Computed values

r2SCAN+rVV10 run on AlSbTe₃ (R3m) finished: net magnetic moment μ = 0.0 μB/atom
r²SCAN run on Ca4MgSn3 (I4/mcm) finished: net magnetic moment μ = 0.0 μB/atom
r²SCAN run on AcBaSiO₃N (Pnma) finished: net magnetic moment μ = 0.0 μB/atom
r2SCAN+U run on Ni₃CoO₄ (nickel cobalt oxide) (R3̄m) finished: net magnetic moment μ = 0.1 μB/atom
r²SCAN run on Eu₄ZrN₄ (europium zirconium nitride) (C2/c) finished: net magnetic moment μ = 3.1 μB/atom
r²SCAN run on TaNbAuN (tantalum niobium gold nitride) (Cmcm) finished: net magnetic moment μ = 0.0 μB/atom
r²SCAN run on ZrHfSc₃CN₄ (R3m) finished: net magnetic moment μ = 0.0 μB/atom
PBE0 run on Y7AlGeSi7O28 (P1) finished: net magnetic moment μ = 0.0 μB/atom
r²SCAN run on Ga₂C₄H₁₂Te₂IBr (P1) finished: net magnetic moment μ = 0.0 μB/atom
r²SCAN run on intermetallic Y₉Mg₁₇ (Cmmm) (remark: the magnetic order is undecided) finished: net magnetic moment μ = 0.1 μB/atom
r2SCAN+rVV10 run on Cs2Sc5S6 (R-3m) finished: net magnetic moment μ = 0.0 μB/atom
r²SCAN run on orthorhombic SnF₂ finished: net magnetic moment μ = 0.0 μB/atom